compound & symmetry & case & theory & remark & surface energy [J m⁻²] \\
\hline
orthorhombic CrGaMgO4(121) surface & Imma & - & r2SCAN & may be polar & 1.82 \\
trigonal CoFe2(10-10) surface & P-3m1 & - & r2SCAN & - & 2.86 \\
monoclinic BiGeSe2I(10-1) surface & C2/m & - & r2SCAN+D4 & - & 0.25 \\
trigonal Pd2NiTe3Se3(0001) surface & P31m & spin polarisation off & r2SCAN+rVV10 & - & 0.37 \\